In2PAs on AlGa3Sb4 at −0.4% strain, anion first; HSE06 with PBE spin-orbit shift and PBE potential alignment (remark: positive if it keeps its carrier in the second material); VB offset: 0.495 eV; conduction band discontinuity: -0.714 eV
CdS on Ga3InAs4 at +1% strain, cation first; PBEsol; abs(ε_barrier): 0.00717 %
NbReO6 (P4, No. 75), (201)-oriented surface; band alignment in G0W0 (on r2SCAN's bands); IP (G0W0): 9.92 eV; E_vac − E_CBM (G0W0, most stable face): 7.78 eV
NV⁻ center in 3C-SiC with one side and one back Sn atom under (+0.6, +0.6, 0)% strain; PBE (216 sites); longitudinal zero-field splitting: 1029 MHz; E (ZFS): 50.2 MHz